First-principles data

formula  symmetry  case  theory  remark  result
monoclinic Cu3Au2Sn intermetallic  C2/m  -  r2SCAN-L  -  volume 16.1 Å³/atom
monoclinic CaGeTe2  Pm  -  PBEsol  doubtful  static permittivity 37.1
tetragonal Sr2Mn2OTe2F2  I4/mmm  -0.5% strain applied along the [110] axis  r2SCAN  without LO-TO splitting  top optical phonon 356 cm-1
orthorhombic GaAlB2Sb4  Pmm2  +1% (001) biaxial strain  r2SCAN  without LO-TO splitting  top optical phonon 512 cm-1